Computed values

Calculations on the (110) face of HfGe2O6 in C2/c, monoclinic (outermost layer O, subsurface O and Hf) with DFT-r2SCAN yield a filled surface states above valence top of 0.26 eV and a tensile surface stress averaged over directions of 1.8 N/m.

Calculations on the (10-1) face of Fe2O(SO4)2 in C2/m, monoclinic (outermost layer O, subsurface FeO2) with r2SCAN+U yield a filled surface states above valence top of 0.22 eV, an empty surface states below conduction bottom of 0.10 eV and a tensile surface stress averaged over directions of 1.2 N/m.

With DFT-r2SCAN, we obtain for the (001) face of beta-HfMo2O8 in C2/c, monoclinic (outermost layer O, subsurface O and O) a filled surface states above valence top of 0.17 eV and a tensile surface stress averaged over directions of 2.3 N/m.

Calculations on the (100) surface of RbB5O6(OH)4·2H2O in Aea2 (ending in H over O, O (out of O2H), OH (out of O2H), B, B and O) with r2SCAN+rVV10 yield a filled surface states above valence top of 0.14 eV and a tensile surface stress averaged over directions of 0.0 N/m.

Calculations on the (010) face of Gd2Ge2O7 in C2/m, monoclinic (outermost layer Gd, subsurface 2 O) with DFT-r2SCAN yield a filled surface states above valence top of 0.38 eV, an empty surface states below conduction bottom of 0.20 eV and a tensile surface stress averaged over directions of 0.5 N/m.

Calculations on the (10-1) face of KHTeOF4 in P2_1, monoclinic (outermost layer 2 F, subsurface Te) with DFT-r2SCAN yield a filled surface states above valence top of 0.13 eV and a tensile surface stress averaged over directions of 0.2 N/m.

Calculations on the (101) face of ErPS in Pnma, orthorhombic (outermost layer Er, subsurface Er and S) with DFT-r2SCAN (remark: 4f levels left out) yield a filled surface states above valence top of 0.14 eV and a tensile surface stress averaged over directions of 1.0 N/m.

Calculations on the (110) face of CdSO4 in Cmcm, orthorhombic (outermost layer O, subsurface S and 2 O) with DFT-r2SCAN yield a filled surface states above valence top of 1.09 eV and a tensile surface stress averaged over directions of 0.0 N/m.

With DFT-r2SCAN, we obtain for the (11-20) face of La3AuSiS7 in P6_3, hexagonal (outermost layer La, subsurface S, La and 2 S) a filled surface states above valence top of 0.52 eV, an empty surface states below conduction bottom of 0.34 eV and a tensile surface stress averaged over directions of 0.6 N/m.

With DFT-r2SCAN, we obtain for the (1-10) surface of SrRhF6 in P-1 (ending in F over F and F) a filled surface states above valence top of 0.31 eV and a tensile surface stress averaged over directions of 0.9 N/m.

Calculations on the (100) face of Y3Si2O8Cl in Pnma, orthorhombic (outermost layer YO2, subsurface 2 O) with DFT-r2SCAN yield a filled surface states above valence top of 0.84 eV, an empty surface states below conduction bottom of 1.60 eV and a tensile surface stress averaged over directions of 0.2 N/m.

Calculations on the (010) surface of RbVO(PO4) in P212121 (ending in O over P, 2 O and O) with r2SCAN+U yield a filled surface states above valence top of 0.47 eV, an empty surface states below conduction bottom of 0.35 eV and a tensile surface stress averaged over directions of 0.0 N/m.

Calculations on the (011) face of CaSi2O5 in P-1, triclinic (outermost layer Si, subsurface O) with DFT-r2SCAN yield a filled surface states above valence top of 1.33 eV, an empty surface states below conduction bottom of 0.22 eV and a tensile surface stress averaged over directions of -2.9 N/m.

With r2SCAN+rVV10, we obtain for the (101) face of Ba3InP3 in Pnma, orthorhombic (outermost layer Ba (out of Ba2P), subsurface BaP (out of Ba2P) and P) a filled surface states above valence top of 0.19 eV and a tensile surface stress averaged over directions of -0.1 N/m.

Calculations on the (010) face of Ti2O(PO4)2 in P-1, triclinic (outermost layer half a layer of O, subsurface P) with DFT-r2SCAN yield a filled surface states above valence top of 1.08 eV and a tensile surface stress averaged over directions of 0.6 N/m.

With r2SCAN+U, we obtain for the (110) surface of Fe(BF4)F in C2/c (ending in F over BF) a filled surface states above valence top of 0.27 eV and a tensile surface stress averaged over directions of 0.1 N/m.

With DFT-r2SCAN, we obtain for the (010) face of BaVO2(PO4) in P2_1/c, monoclinic (outermost layer O, subsurface Ba) a filled surface states above valence top of 0.50 eV and a tensile surface stress averaged over directions of 0.7 N/m.

Calculations on the (10-10) face of BaZn3(BO3)2F2 in P-3, trigonal (outermost layer ZnF (out of ZnBF), subsurface O, B (out of ZnBF) and O) with DFT-r2SCAN yield a filled surface states above valence top of 0.66 eV and a tensile surface stress averaged over directions of 0.5 N/m.

Calculations on the (110) face of grossite CaAl4O7 (outermost layer O, subsurface Al) with DFT-r2SCAN yield a filled surface states above valence top of 0.68 eV, an empty surface states below conduction bottom of 0.58 eV and a tensile surface stress averaged over directions of -0.2 N/m.

With DFT-r2SCAN, we obtain for the (010) face of AlRuO4 in P2_1/c, monoclinic (outermost layer 2 O, subsurface AlRu) a filled surface states above valence top of 0.14 eV and a tensile surface stress averaged over directions of 0.8 N/m.

With r2SCAN+rVV10, we obtain for the (010) face of C10H12MnN2O6 in C2/c, monoclinic (outermost layer 2 H (out of O2H2), subsurface 2 O (out of O2H2) and 2 H) a filled surface states above valence top of 0.22 eV and a tensile surface stress averaged over directions of -0.2 N/m.

With DFT-r2SCAN, we obtain for the (11-20) face of double perovskite La2MgGeO6 (outermost layer O, subsurface O and O) a filled surface states above valence top of 0.30 eV, an empty surface states below conduction bottom of 0.77 eV and a tensile surface stress averaged over directions of 1.3 N/m.

Calculations on the (11-20) face of Rb2LiGaF6 in R-3m, rhombohedral (outermost layer 2 F, subsurface Rb2LiGaF2) with DFT-r2SCAN yield a filled surface states above valence top of 0.52 eV and a tensile surface stress averaged over directions of 0.0 N/m.

With r2SCAN+rVV10, we obtain for the (001) surface of AgMg2AlTe4 in I-42m (ending in half a plane of Mg over 2 Te) a filled surface states above valence top of 0.48 eV and a tensile surface stress averaged over directions of 0.1 N/m.